First-principles data

| formula | symmetry | method | result |
|---|---|---|---|
| Fe₃GaRh₄ | P4/mmm, #123 | DFT-r2SCAN | maximum local magnetic moment 3.41 Bohr magnetons; magnetisation μ_0M 1.43 T; modulus of the electron spin polarization P(E_F) 73 %; magnetic energy difference ΔE = E_other − E_FM (lowest-energy other order) 26 meV per magnetic atom |
| SnTaTi₂ | Cmcm, #63 | DFT-r2SCAN | α²F-weighted log-average phonon energy from r2SCAN 18.4 meV; intrinsic London penetration depth calculated with r²SCAN 78 nm; r2SCAN superconducting coherence length in the clean limit 213 nm; r2SCAN superconducting gap anisotropy on the Fermi surface 31 %; electron–phonon coupling constant times mean square phonon energy in r2SCAN 236 meV² |